Task: estimate the GGA-PBEsol result for SnGe₅Si₁₀ in P1 (uniaxial [010] strain of -2.4%).
Answer: cell length a 6.873 angstrom, lattice parameter b 7.698 angstrom, cell length c 7.878 angstrom, density 3.699 g/cm³, mean nearest-neighbour distance 2.366 angstrom and shortest bond length from Sn to its first coordination sphere 2.507 angstrom

As measured, HfSiO4 (zircon type (hafnon), I41/amd) has a density of 6.97 g/cm³ (synthetic).
Q: What does r²SCAN give for HfSiO4 in P2?
A: The cell length a is 5.694 angstrom, the lattice parameter b is 6.156 angstrom, the cell length c is 9.469 angstrom, the density is 4.064 g/cm³, the mean nearest-neighbour distance is 1.702 angstrom and the interaxial angle β in the conventional cell is 92.04 °.

Task: estimate the GGA-PBEsol result for CuRh₂O₄ in Fd3̄m.
Answer: cell length a 8.475 angstrom, density 7.274 g/cm³ and mean nearest-neighbour distance 2.005 angstrom

Q: What does GGA-PBE give for GeSi3O8 in Immm?
A: The cell length a is 5.491 angstrom, the lattice parameter b is 6.054 angstrom, the cell length c is 6.108 angstrom, the density is 4.660 g/cm³ and the mean nearest-neighbour distance is 1.788 angstrom.

Q: What does PBE+D3(BJ) give for Mo₂SSe₂Te in P3m1 ((0001)-plane biaxial strain: -1.6%)?
A: The cell length a is 3.244 angstrom, the cell length c is 12.90 angstrom, the density is 7.196 g/cm³, the mean nearest-neighbour distance is 2.512 angstrom, the shortest bond length from Mo to its first coordination sphere is 2.412 angstrom and the longest Mo bond length in the first coordination shell is 2.694 angstrom.

Q: What does GGA-PBEsol give for TiTaGe₂Si₂ in F222?
A: The cell length a is 4.889 angstrom, the lattice parameter b is 8.431 angstrom, the cell length c is 8.669 angstrom, the density is 7.997 g/cm³ and the mean nearest-neighbour distance is 2.572 angstrom.

Task: estimate the GGA-PBEsol result for GeSi₇ in R3m.
Answer: cell length a 3.862 angstrom, cell length c 37.83 angstrom, density 2.745 g/cm³ and mean nearest-neighbour distance 2.357 angstrom

Task: estimate the rev-vdW-DF2 result for ScGe₂SbTe₅ in P3m1 (uniaxial [112̄0] strain of +0.5%).
Answer: cell length a 4.215 angstrom, cell length c 17.04 angstrom, density 5.998 g/cm³, mean nearest-neighbour distance 2.928 angstrom, shortest bond length from Sc to its first coordination sphere 2.886 angstrom and longest Sc bond length in the first coordination shell 3.020 angstrom

Task: estimate the GGA-PBEsol result for Y₃CdAlS₇ in P6₃ ((0001)-plane biaxial strain: +0.75%).
Answer: cell length a 9.641 angstrom, cell length c 6.136 angstrom, density 4.239 g/cm³, mean nearest-neighbour distance 2.490 angstrom, shortest bond length from Al to its first coordination sphere 2.249 angstrom and longest Al bond length in the first coordination shell 2.256 angstrom

Task: estimate the r2SCAN+rVV10 result for Sn₃C₂Ge in P3m1 (pressure: 6 GPa).
Answer: cell length a 3.485 angstrom, cell length c 20.98 angstrom, density 6.814 g/cm³, mean nearest-neighbour distance 2.288 angstrom, shortest bond length from C to its first coordination sphere 2.141 angstrom and longest C bond length in the first coordination shell 2.162 angstrom

Q: What does GGA-PBEsol give for La₂CoO₄ in I4/mmm ((001)-plane biaxial strain: +2%)?
A: The cell length a is 3.842 angstrom, the cell length c is 12.46 angstrom, the density is 7.236 g/cm³, the mean nearest-neighbour distance is 2.117 angstrom, the shortest bond length from Co to its first coordination sphere is 1.921 angstrom and the longest Co bond length in the first coordination shell is 1.921 angstrom.

Q: What does PBE+U give for KMnZr₂F₁₁ in P1̄?
A: The cell length a is 5.848 angstrom, the lattice parameter b is 5.915 angstrom and the cell length c is 7.868 angstrom.